Relaxed structures from a DFT study of Ru on Cd's site in CdTe (F-43m)

They can include metastable forms, forms that only their symmetry keeps from distorting, and reference structures, such as a clean host or a free molecule. Many lattices were held, and may come from another functional. Learned potentials proposed many of the starting structures, and made any amorphous part.

A supercell with the defect (107 Cd, 1 Ru and 108 Te atoms, charge +2), relaxed in r2SCAN:
216
Lattice="0 0 19.6721 0 19.6724 0 -19.6724 0 0" pbc="T T T"
Cd -13.068 -0.001 0.002
Cd -6.603 0.001 0
Cd -9.835 3.288 0
Cd -13.136 6.535 0.005
Cd -0.001 6.603 0
Cd -16.384 9.835 0.001
Cd -9.837 9.837 0.001
Cd -3.288 9.835 0
Cd -6.535 13.137 0.005
Cd 0.001 13.068 0.001
Cd -9.836 16.385 0.001
Cd -3.275 3.275 0.062
Cd -16.402 16.402 0.062
Te -18.202 1.48 1.468
Te -1.475 18.206 1.465
Te -11.464 1.644 1.645
Te -4.936 1.631 1.631
Te -14.798 4.873 1.637
Te -8.193 4.918 1.637
Te -1.631 4.936 1.632
Te -18.029 8.206 1.644
Te -11.487 8.184 1.632
Te -4.919 8.193 1.636
Te -14.753 11.478 1.636
Te -8.184 11.488 1.632
Te -1.643 11.464 1.645
Te -18.041 14.736 1.632
Te -11.479 14.753 1.636
Te -4.873 14.799 1.636
Te -14.737 18.041 1.632
Te -8.206 18.029 1.644
Cd -9.836 0 3.288
Cd -3.272 0.064 3.274
Cd -13.113 3.273 3.276
Cd -6.575 3.294 3.295
Cd -0.065 3.274 3.276
Cd -16.399 6.561 3.275
Cd -9.839 6.56 3.278
Cd -3.295 6.575 3.295
Cd -13.112 9.833 3.278
Cd -6.56 9.84 3.278
Cd 0 9.836 3.288
Cd -16.377 13.098 3.295
Cd -9.833 13.112 3.277
Cd -3.272 13.113 3.275
Cd -19.61 16.405 3.268
Cd -13.098 16.378 3.295
Cd -6.56 16.399 3.274
Cd -16.405 19.611 3.269
Te -14.801 1.634 4.872
Te -8.192 1.634 4.92
Te -1.63 1.63 4.94
Te -18.036 4.873 4.875
Te -11.482 4.911 4.912
Te -4.918 4.918 4.919
Te -14.76 8.191 4.912
Te -8.197 8.197 4.915
Te -1.634 8.192 4.92
Te -18.037 11.479 4.919
Te -11.475 11.475 4.914
Te -4.911 11.482 4.912
Te -14.753 14.753 4.919
Te -8.19 14.761 4.912
Te -1.634 14.802 4.871
Te -18.041 18.041 4.938
Te -11.479 18.037 4.919
Te -4.872 18.036 4.874
Cd -13.139 0.004 6.534
Cd -19.667 6.536 6.537
Cd -0.005 13.139 6.534
Cd -6.534 19.668 6.536
Cd 0.001 -0.001 6.606
Cd -16.398 3.273 6.561
Cd -9.84 3.277 6.56
Cd -3.295 3.296 6.577
Cd -13.116 6.557 6.557
Cd -6.564 6.564 6.563
Cd -16.395 9.834 6.56
Cd -9.836 9.836 6.558
Cd -3.277 9.841 6.56
Cd -13.108 13.109 6.564
Cd -6.556 13.116 6.556
Cd -16.377 16.377 6.575
Cd -9.833 16.395 6.56
Cd -3.273 16.398 6.56
Te -18.028 1.644 8.209
Te -11.488 1.63 8.184
Te -4.919 1.635 8.195
Te -14.76 4.911 8.191
Te -8.198 4.915 8.197
Te -1.635 4.92 8.195
Te -18.04 8.185 8.185
Te -11.478 8.195 8.194
Te -4.914 8.198 8.197
Te -14.757 11.475 8.197
Te -8.195 11.478 8.194
Te -1.63 11.489 8.184
Te -18.037 14.753 8.194
Te -11.474 14.758 8.197
Te -4.911 14.76 8.19
Te -14.753 18.036 8.194
Te -8.184 18.04 8.184
Te -1.644 18.027 8.209
Cd -16.384 -0.001 9.837
Cd -9.837 0 9.834
Cd -3.288 0 9.838
Cd -13.112 3.277 9.832
Cd -6.563 3.278 9.839
Cd 0 3.288 9.838
Cd -16.395 6.56 9.833
Cd -9.837 6.56 9.835
Cd -3.278 6.563 9.839
Cd -13.114 9.836 9.836
Cd -6.559 9.837 9.835
Cd 0 9.838 9.835
Cd -16.394 13.112 9.839
Cd -9.836 13.114 9.836
Cd -3.277 13.112 9.832
Cd -13.112 16.395 9.839
Cd -6.56 16.395 9.833
Cd 0 16.384 9.837
Te -14.752 1.634 11.48
Te -8.186 1.631 11.486
Te -1.644 1.644 11.467
Te -18.036 4.919 11.48
Te -11.476 4.915 11.474
Te -4.913 4.914 11.48
Te -14.757 8.197 11.475
Te -8.196 8.196 11.476
Te -1.63 8.187 11.486
Te -18.04 11.487 11.488
Te -11.477 11.478 11.477
Te -4.915 11.476 11.474
Te -14.759 14.76 11.481
Te -8.197 14.757 11.475
Te -1.635 14.752 11.48
Te -18.028 18.028 11.466
Te -11.487 18.04 11.487
Te -4.919 18.036 11.48
Cd -6.538 0.004 13.135
Cd 0 0 13.069
Cd -16.378 3.294 13.097
Cd -9.833 3.278 13.11
Cd -3.277 3.277 13.11
Cd -0.004 6.538 13.135
Cd -13.109 6.564 13.109
Cd -6.558 6.558 13.114
Cd -16.395 9.839 13.112
Cd -9.837 9.837 13.113
Cd -3.278 9.834 13.11
Cd -19.668 13.135 13.137
Cd -13.115 13.115 13.116
Cd -6.564 13.109 13.109
Cd -16.397 16.397 13.111
Cd -9.839 16.394 13.112
Cd -3.295 16.377 13.098
Cd -13.135 19.668 13.136
Te -18.041 1.631 14.735
Te -1.631 18.041 14.736
Te -11.478 1.635 14.753
Te -4.875 1.637 14.797
Te -14.753 4.918 14.755
Te -8.192 4.913 14.759
Te -1.637 4.876 14.797
Te -18.036 8.193 14.754
Te -11.475 8.197 14.758
Te -4.913 8.192 14.759
Te -14.76 11.481 14.761
Te -8.198 11.475 14.758
Te -1.635 11.478 14.754
Te -18.035 14.797 14.799
Te -11.481 14.76 14.761
Te -4.918 14.753 14.755
Te -14.796 18.035 14.798
Te -8.194 18.036 14.753
Cd -9.836 0 16.385
Cd -16.395 0.064 16.396
Cd -19.609 3.277 16.395
Cd -13.096 3.295 16.378
Cd -6.562 3.277 16.396
Cd -16.378 6.575 16.378
Cd -9.833 6.562 16.395
Cd -3.277 6.562 16.396
Cd -13.112 9.839 16.396
Cd -6.562 9.833 16.395
Cd 0 9.835 16.385
Cd -16.397 13.111 16.4
Cd -9.84 13.112 16.396
Cd -3.295 13.096 16.378
Cd -13.111 16.397 16.399
Cd -6.576 16.378 16.377
Cd -0.064 16.396 16.396
Cd -3.276 19.61 16.396
Te -14.733 1.631 18.042
Te -8.206 1.644 18.028
Te -18.041 4.937 18.041
Te -11.478 4.919 18.038
Te -4.874 4.874 18.036
Te -14.753 8.192 18.038
Te -8.185 8.185 18.042
Te -1.644 8.206 18.028
Te -18.028 11.464 18.029
Te -11.488 11.488 18.043
Te -4.919 11.478 18.038
Te -1.63 14.734 18.042
Te -14.8 14.8 18.038
Te -8.193 14.753 18.038
Te -11.464 18.028 18.029
Te -4.937 18.041 18.04
Te -1.47 1.472 18.198
Te -18.196 18.198 18.185
Cd -16.398 3.275 19.609
Cd -3.274 16.399 19.608
Cd -6.536 6.536 19.668
Cd -13.138 13.138 19.668
Ru -19.663 19.67 19.661
